Task: estimate the vdW-DF result for the (001) surface plane of BaTiO3 [P21/m, #11] (6.3 Å film).
Answer: ionisation energy 4.86 eV

Task: estimate the LDA result for a 2D slab of BiSbSe2Te [P21/m, #11] (1 layer).
Answer: ionisation energy 5.80 eV